{"formula": "In2AlSb3", "sg": "#21", "xc": "PET-OMat-S (machine-learned potential)", "ΔE relative to the I-4m2 configuration [meV/atom]": -1.687}
{"formula": "TiMoN", "sg": "Imma", "xc": "PBE", "ΔE relative to the I-4m2 configuration [meV/atom]": -11.56}
{"formula": "Ga3PSb2", "sg": "C2221", "xc": "PBE", "ΔE relative to the I-4m2 configuration [meV/atom]": -23.96}